First-principles data

| Compound | Symmetry | System | Method | Work function [eV] |
|---|---|---|---|---|
| MoCoNi2Si5(100) surface | Imm2, No. 44 | thickness t = 5.7 Å | r²SCAN | 4.73 |
| Y2ZrZn3 | P-3m1 | (10-10) surface, 8.4 Å film | HSE06 | 3.06 |
| YRu4Sn6 | I-42m | (001) surface, 14.7 Å film | BEEF-vdW | 4.76 |
| Zr2TaMoC4 | R3m | (11-20) surface, 4.8 Å film | HISS | 3.66 |
| BaPdAgZn | - | (11-20)-cut slab, approximately 9 Å thick | HSE06 | 3.15 |
| FeZn2(110) surface | I4/mmm, No. 139 | thickness t = 9.1 Å | LDA | 3.82 |
| Pd4Au3Sn | I4/mmm | (100) surface, 4.2 Å film | PBEsol | 5.02 |
| Sc2PdCuAl4(110) surface | Amm2, No. 38 | thickness t = 8.8 Å | rev-vdW-DF2 | 4.37 |
| Sc6Zn5Sn | Cmmm | (010) surface, 7.1 Å film | r2SCAN+rVV10 | 3.94 |
| MgPd6Zn5(010) surface | Cmmm, No. 65 | thickness t = 12.3 Å | HSE06 | 4.19 |
| Bi2SbTe(10-10) surface | R-3m, No. 166 | thickness t = 5.3 Å | PBEsol | 3.97 |
| MoIr2(100) surface | Pnma, No. 62 | thickness t = 4.8 Å | r²SCAN | 4.94 |